Calculated properties

Ti2Nb (I4/mmm) by HSE03+SOC → theoretical E_gap 0.00 eV; vs measured: Ti2Nb (phase not stated): band gap 0 eV (a metal, no gap)
Ba5Se4Te (Immm) by AM05 → formation energy from the elements -1.96 eV per atom
Y4ZnSi3 (P4/mmm), lattice fixed to that of Y4ZnGa3 by rev-vdW-DF2 → theoretical E_gap 0.00 eV
HfAl2Mn3 (P4/mmm), [100]–[001] shear strain: +5.4% by TASK → theoretical E_gap 0.00 eV
Ta2Al (P-62m) by HSE06 hybrid DFT → volume per atom 17.4 A^3/atom
BaPbWO6 (P312), pressure: 2 GPa by r2SCAN meta-GGA → volume per atom 16.0 A^3/atom
Sc4GeO8 (C2/m) by r2SCANh → theoretical minimum direct band gap 5.117 eV
Ca2Rh (I4/mcm) by DFT (PBEsol) → bulk resistivity at room temperature 13.8 μΩ cm